the reactant complex of the gas-phase ligand exchange Ir(Me-amd)(CO)2 + Al(CH3)3 → Ir(CH3)(CO)2 + Al(Me-amd)(CH3)2 (singlet; Me-amd: N,N'-dimethylacetamidinate) was studied in ωB97X-D3(BJ), where its d(Ir–N) for the bond broken by the reaction equals 2.08 angstrom, its Mayer bond order of the Ir–N bond broken in the reaction equals 0.92, its d(Al–C) for the bond broken by the reaction equals 1.98 angstrom, its Mayer bond order of the Al–C bond broken in the reaction equals 1.05, its r_Ir–C (bond formed during the reaction) equals 3.64 angstrom and its MBO(Ir–C) for the bond formed during the reaction equals 0.00.